EuB2O3F2 (space group P321, No. 150) by r2SCAN+U, with Eu²⁺ and U = 5 eV -> position of the lowest empty 4f level by r2SCAN+U 13.4 eV, position of the highest filled 4f level by r2SCAN+U 2.7 eV
Eu2ReH7 (space group Fmm2, No. 42) by r2SCAN+U, with Eu²⁺ and U = 5 eV -> position of the lowest empty 4f level by r2SCAN+U 9.9 eV, position of the highest filled 4f level by r2SCAN+U -0.6 eV
CaEu2H6 (space group P-62m, No. 189) by r2SCAN+U, with Eu²⁺ and U = 5 eV -> position of the lowest empty 4f level by r2SCAN+U 11.2 eV, position of the highest filled 4f level by r2SCAN+U 1.0 eV
EuSeO3 (space group R3c, No. 161) by r2SCAN+U, with Eu²⁺ and U = 5 eV -> position of the lowest empty 4f level by r2SCAN+U 11.7 eV, position of the highest filled 4f level by r2SCAN+U 1.1 eV
Rb2Eu2Po2O (space group I4/mmm) by r2SCAN+U, with Eu²⁺ and U = 5 eV -> position of the lowest empty 4f level by r2SCAN+U 10.5 eV, position of the highest filled 4f level by r2SCAN+U 0.4 eV